Calculated properties

crystal & space group & case & functional & density of electronic states g(E) within roughly 0.4 eV on either side of the Fermi level [states/eV per atom] \\
\hline
Au1 Pd4 W1 & Pmmm, orthorhombic & nickel dopant on a palladium site (next to 4 Au, 7 Pd and 1 W), on 1 of 24 sublattice sites & r²SCAN & 0.568 \\
In2 Y1 Zn1 & P4/mmm, tetragonal & neutral vacant indium site, 32-atom simulation cell & HSE & 0.372 \\